Computed values

Crystal  Case  Functional  Remark  Result
B20 RuSi  silicon-site fluorine, at the chemical-potential limit giving the lowest formation energy, Δμ(F) = -3.91 eV, Δμ(Si) = -1.32 eV (elemental references)  r²SCAN with HSE06 band edges  an unsure finite-size correction; not checked against measurements  formation energy with Fermi level at valence band top (charge +1) 3.91 eV; formation energy with Fermi level at valence band top (charge 0) 4.36 eV; formation energy with Fermi level at valence band top (charge -1) 4.82 eV; formation energy with Fermi level in mid gap 4.28 eV
1T-HfS2  interstitial aluminum atom, under the most favourable growth conditions for the dopant, Δμ_Al = -0.38 eV relative to the elemental phase  r²SCAN+rVV10 with HSE06 band edges  a lower state may be missing; not checked against measurements  formation energy with Fermi level at valence band top (charge +3) -3.72 eV; formation energy with Fermi level in mid gap -0.94 eV
cubic GaP  gallium-site boron, at the chemical-potential limit giving the lowest formation energy, Δμ(B) = -0.26 eV, Δμ(Ga) = -0.35 eV (elemental references)  r²SCAN with HSE06 band edges  not checked against measurements  formation energy with Fermi level at valence band top (charge 0) 1.27 eV; formation energy with Fermi level in mid gap 1.27 eV
alpha-Ge  phosphorus substitutional, at the chemical-potential limit giving the lowest formation energy, Δμ(P) = -0.05 eV, Δμ(Ge) = 0 eV (elemental references)  r²SCAN with HSE06 band edges + a hydrogenic model with r²SCAN's band mass  an unsure finite-size correction; not converged with the cell's size; not checked against measurements  formation energy with Fermi level at valence band top (charge 0) 0.90 eV